DFT results

[r2SCAN meta-GGA] interstitial C at the coincidence interface of B20 CoSi(001) with bcc Ta(110), one solute atom per 1.15 nm², matched at 6:15 surface cells, rotated by 1°, Ta strained by 2.7% and -3.2% (remark: not checked against measurements; an idealized interface, with no sites tried inside the Ta; the host has moments that may be an artifact; the interface was relaxed in a higher electronic state; the conductor would break within itself first): free-surface segregation energy (interstitial, bulk CoSi reference, solute on the CoSi fracture face, negative = binding) = -2.76 eV
[r2SCAN meta-GGA] interstitial C at the coincidence interface of B20 CoSi(001) with Ta-terminated WC-type TaN(0001), one solute atom per 1.54 nm², matched at 8:21 surface cells, rotated by 0°, TaN strained by -0.5% and -1.5% (remark: not checked against measurements; an idealized interface, with no sites tried inside the TaN; the host has moments that may be an artifact; the interface was relaxed in a higher electronic state; a lower, rearranged form isn't counted; the conductor would break within itself first): E_seg^FS, interstitial solute from bulk CoSi to the TaN fracture surface (negative = bound) = -4.80 eV
[r2SCAN meta-GGA] interstitial N at the coincidence interface of B20 CoSi(001) with N-terminated TiN(111), solute coverage 1 atom per 1.15 nm², 6:15 coincidence cell, 0° rotation, TiN strained 1.5% and -2.4% (remark: not checked against measurements; an idealized interface, with no sites tried inside the TiN; may not be fully relaxed; the host has moments that may be an artifact; the interface was relaxed in a higher electronic state): E_seg^FS, interstitial solute from bulk CoSi to the TiN fracture surface (negative = bound) = -2.29 eV
[r2SCAN meta-GGA] interstitial C at the coincidence interface of B20 CoSi(001) with O-terminated α-quartz SiO2(0001), solute coverage 1 atom per 1.54 nm², 8:7 coincidence cell, 0° rotation, SiO2 strained 2.9% and 1.8% (remark: not checked against measurements; an idealized interface, with no sites tried inside the SiO2; the partner has distorted; may not be fully relaxed; the host has moments that may be an artifact; the interface was relaxed in a higher electronic state; the fracture surfaces are metastable; the conductor would break within itself first; the bare oxygen-rich face may have a lower form): free-surface segregation energy (interstitial, bulk CoSi reference, solute on the CoSi fracture face, negative = binding) = -3.81 eV